Computed values

CrSnRuO6 (P42nm, #102) by r2SCAN+U => mean Bader charge (Cr) 1.96 e, mean Bader charge (Sn) 2.61 e, mean Bader charge (Ru) 2.17 e, mean Bader charge (O) -1.12 e
LaPtSn2 (Immm, #71) by r2SCAN => mean Bader charge (La) 1.52 e, mean Bader charge (Pt) -1.46 e, mean Bader charge (Sn) -0.03 e
TiPd2Au (P4/mmm) by r2SCAN => mean Bader charge (Ti) 1.59 e, mean Bader charge (Pd) -0.59 e, mean Bader charge (Au) -0.42 e
ScVSn (P4/nmm, #129) by r2SCAN => mean Bader charge (Sc) 1.47 e, mean Bader charge (V) 0.40 e, mean Bader charge (Sn) -1.87 e
Sr2Zn15In2 (R-3m) by r2SCAN => mean Bader charge (Sr) 1.30 e, mean Bader charge (Zn) -0.16 e, mean Bader charge (In) -0.10 e
RbLi2SbI6 (R-3, #148) by r2SCAN+rVV10 => mean Bader charge (Rb) 0.84 e, mean Bader charge (Li) 0.91 e, mean Bader charge (Sb) 1.09 e, mean Bader charge (I) -0.62 e
SrHfN2 (P4/nmm) by r2SCAN => mean Bader charge (Sr) 1.48 e, mean Bader charge (Hf) 2.27 e, mean Bader charge (N) -1.88 e
LaZnBi2 (P4/nmm) by r2SCAN+rVV10 => mean Bader charge (La) 1.44 e, mean Bader charge (Zn) -0.08 e, mean Bader charge (Bi) -0.68 e